Computed values

PBEsol run on TiN (Fm-3m), N atom adsorption on the (100) surface, unreconstructed, with the step along [010], on the vicinal (501) surface with terraces 10.5 Å wide, one N per 8.4 Å of step, with N at the step, bonded to 1 N of the step's edge, 1 Ti of the step's edge and 1 Ti of the terrace finished: Δz above the unrelaxed step-edge atoms = 1.18 Å, Δx from the unrelaxed step edge (+x towards the lower terrace) = -0.54 Å, nearest-neighbor N-N distance = 1.36 Å